{"formula": "amorphous HfO2 on amorphous In2O3", "case": "O atom (bonded to 1 H at 1.01 Å and 3 In at 2.18 to 2.28 Å; bonded to the added H; 3.8 Å into the amorphous In2O3 from the interface) at an In vacancy with added 3 H (charge 0; 3.4 Å into the amorphous In2O3 from the interface) in a stack", "xc": "PBEsol ΔSCF on HSE06 geometries", "remark": "atoms' shifts narrowly missed their lab check; one small model of the interface; includes a wider rearrangement of the stack", "XPS binding-energy shift of O 1s from the same atom's defect-free value [eV]": 1.59, "initial-state contribution to the O 1s core-level shift relative to the same atom without the defect [eV]": 0.80, "final-state component of the O 1s CLS vs. the same atom in the defect-free cell [eV]": 0.79}